{"formula": "Si0.5Ge0.5(100)-(2×1), with one Cl on each dimer atom", "case": "etch step (*Ge)(*GeCl)(*Si)SiCl + Cl2(g) → (*Ge)(*Si)SiCl2 + *GeCl2 (Cl2 breaking the Si-Ge dimer bond), 1.22 nm² cell", "xc": "transition-state theory on r2SCAN+rVV10", "remark": "this method missed its lab check on barriers; a lower path may exist; one random arrangement of the alloy", "log10 of the gas-surface reaction rate per open site in s⁻¹ at 1 Torr and 25 °C, gas phase as the initial state": -14.9, "log10 of the gas-surface reaction rate per open site in s⁻¹ at 1 Torr and 250 °C, gas phase as the initial state": -7.7, "log10 of the gas-surface reaction rate per open site in s⁻¹ at 1 Torr and 600 °C, gas phase as the initial state": -3.6, "log10 of the rate coefficient in s⁻¹ for crossing the activation barrier from the adsorbed state, 25 °C": -8.2, "log10 of the rate coefficient in s⁻¹ for crossing the activation barrier from the adsorbed state, 250 °C": 0.2}
{"formula": "aqueous [VOCl2(OH)2]²⁻", "case": "trigonal bipyramidal, doublet", "xc": "ωB97M-V/SMD//B3LYP-D4 with no outer waters", "V–Cl Wiberg bond index": 0.42, "Wiberg bond index (WBI) of the V–oxo bond": 1.83, "V–OH Wiberg bond index": 0.63}